formula; system; method; remark; result
unsupported (112) nanosheet comprising 8 cationic layers of t-Hf0.5Zr0.5O2 (P42/nmc); indexed on a 3.6 × 3.6 × 5.2 Å cell, Hf and Zr in alternate planes, with 1 HF taken up on each face per 37 Å² cell; PBEsol on r2SCAN+rVV10 geometries; "not checked against measurements; it may have no barrier to the lower form; only metastable"; "E_surf (mean of both faces, relative to the crystal and free HF at 0 K) 0.41 J m⁻²; energy above the monoclinic bulk (space group P21/c), with HF referenced to the free molecule at 0 K 225.4 meV per cation"
free-standing (110) slab of polar orthorhombic (Pca21) ZrO2 with 6 cation layers; polar axis c, bare; LDA on r2SCAN+rVV10 geometries; not checked against measurements; "E_surf (mean of both faces) 1.70 J m⁻²; excess energy over the monoclinic bulk crystal (space group P21/c) 698.9 meV per cation; ΔE_bulk of the parent phase relative to the m-phase (P21/c) 40.1 meV per cation; absolute electrostatic potential energy difference between the vacuum regions on either side of the slab 0.00 eV"
a free-standing (111) film of 5 cation layers cut from cubic (Fm-3m) HfO2; at +3% biaxial strain, bare, held to its symmetry; PBEsol on r2SCAN+rVV10 geometries; "not checked against measurements; keeps its phase only while its symmetry is held"; "E_surf (mean of both faces, relative to the equally strained crystal) 1.30 J m⁻²; excess energy over the strain-free bulk monoclinic polymorph (P21/c) 636.8 meV per cation; absolute electrostatic potential energy difference between the vacuum regions on either side of the slab 0.00 eV"